Simulation summary

Ba3PbW2O6F8 [P1]
functional: PET-OMat-S (machine-learned potential)
bulk elastic modulus: 42 GPa

SrY2F8 [P4/mmm]
functional: SevenNet-l3i5 (machine-learned potential)
bulk elastic modulus: 69 GPa

MgZrPd2 [P63/mmc]
functional: hybrid DFT (HSE06)
bulk elastic modulus: 127 GPa

Mg3MnO4 [Pmmm]
functional: DFT (LDA)
bulk elastic modulus: 174 GPa

Os4IrCoSi2 [P-4m2]
functional: DFT (LDA)
bulk elastic modulus: 351 GPa

V6GaRh [Pm-3]
functional: MACE-MPA-0 (machine-learned potential)
bulk elastic modulus: 160 GPa

IrGe [F-43m]
functional: DFT (r2SCAN)
bulk elastic modulus: 138 GPa

BaCa3Zn2N2As2 [Pm]
functional: PET-OMat-S (machine-learned potential)
bulk elastic modulus: 53 GPa